Computed values

At the PBEsol level, KYHf2O6 in Amm2, no. 38 shows a volume per atom of 13.8 Å^3/atom.